Calculated properties

Calculations on Mg5Ag4Na6Si5O20 (Pc) with r2SCAN+rVV10 yield a bulk modulus of 94 GPa.
Calculations on Hf2BO (Fd-3m) with r²SCAN yield an E_f of -1.71 eV per atom.
Calculations on the (211) surface of Sc2MgCu2 (P4/mbm) with r²SCAN yield a surface formation energy of 1.35 J m-2.
With a photodiode's simulation (drift-diffusion, with r2SCANh's gap and AMSET on r2SCAN's bands), we obtain for RhGa13In2O24 (P1) (wavelength: 405, thickness: 1000, diameter: 30, bias: 2, gap: own, bands: semilocal) a photodiode cut-off frequency of 0.61 GHz, a quantum efficiency under 405 nm illumination of 11 %, a product of 3 dB bandwidth and QE of 0.07 GHz and a saturation photocurrent density of 160.0 A/cm².
With HSE, we obtain for Bi2SiO4 (Ccce) a theoretical E_g (direct) of 2.66 eV and a theoretical E_gap with SO coupling of 2.08 eV.
With r²SCAN, we obtain for V8FeNi7Cu8 (Pm) a theoretical density of 8.24 g/cm3, an energy relative to the most stable decomposition products of 62 meV/atom, a cohesive energy (E_coh) of 4.47 eV per atom and a DOS at E_F of 0.69 per eV per atom.
With r2SCAN+rVV10, we obtain for Rb2Mg7Te8 (P-4m2) a bulk modulus of 33 GPa.
With AMSET (on r2SCAN's bands), we obtain for Ca6Ga2As2Se5 (R-3m) (light: sun, lifetime: 1, gap: G0W0, bands: semilocal) an electron drift mobility in the PV cell of 228.8 cm²/(V s) and a μ_h in the photovoltaic cell of 11.2 cm²/(V s).
With r²SCAN, we obtain for Pd3Ag (P63/mmc) an E_f of -0.02 eV per atom.
Calculations on PbIn3AuNa (Pmma) with r²SCAN yield an E_f of -0.19 eV per atom.
Calculations on Mo12Ir3Bi5O48 (R3) with r²SCAN yield a bulk modulus of 30 GPa.
Calculations on Ni3Ge5Si (P3m1) with r²SCAN yield an E_f of -0.14 eV per atom.